the reaction HCl* → Cl* + H* on Al/Rh-terminated RhAl(110) precovered with 7.9 P per nm², 1.01 nm² cell by harmonic transition-state theory on rev-vdW-DF2 (remark: this method missed its lab check on clean surfaces' barriers; the layer has a lower arrangement that the search missed; the surface itself rearranges; the search may have missed a lower arrangement of the layer) -> log10(kf/s⁻¹) at 200 °C 12.0, log10(kf/s⁻¹) at 300 °C 12.0, log10(kf/s⁻¹) at 400 °C 11.9, log₁₀ of the surface reaction probability per collision from the gas phase at 300 °C -0.1
vacuum-separated Hf0.5Zr0.5O2 (001) slab containing 6 cation planes and constructed from the antipolar orthorhombic structure (space group Pbca), indexed on a 10.0 × 5.2 × 5.1 Å cell, Hf and Zr in alternate planes, with 2 HF taken up on each face per 53 Å² cell by r2SCAN on r2SCAN+rVV10 geometries (remark: not checked against measurements; the bare film is only metastable) -> reaction energy per HF taken up by the bare film (negative if exothermic) -2.868 eV